Calculated properties

Bi2CdSr (I4/mmm)
functional: r2SCAN+rVV10
bulk modulus: 38 GPa

Ca2MgAu4Zn3 (P-4m2)
functional: r2SCAN
bulk modulus: 72 GPa

Ta5Ba2O9 (P4/mmm)
functional: r2SCAN
bulk modulus: 207 GPa

Ni2GeO4 (Fd-3m)
functional: r2SCAN+U
bulk modulus: 208 GPa
experiment: bulk modulus 203 GPa

InRh4La2Ge3 (P-4m2)
functional: r2SCAN
bulk modulus: 133 GPa

Ba8As3P2 (P2/m)
functional: r2SCAN+rVV10
bulk modulus: 21 GPa

Li3YB2O6 (P2_1/c)
functional: r2SCAN
bulk modulus: 89 GPa

Ta2Ge (I4/mcm)
functional: r2SCAN
bulk modulus: 215 GPa

ordered ScPdGa1.5Al0.5 (Cm)
functional: r2SCAN
bulk modulus: 117 GPa

Ag2SrF8 (I-4)
functional: r2SCAN
bulk modulus: 33 GPa

AlMn8Zr3 (Cm)
functional: r2SCAN
bulk modulus: 71 GPa

GaTeBr (Cmc21)
functional: r2SCAN+rVV10
bulk modulus: 21 GPa